K3MoN3 (Cmcm) by DFT (r2SCAN) => electron effective mass 0.57 electron masses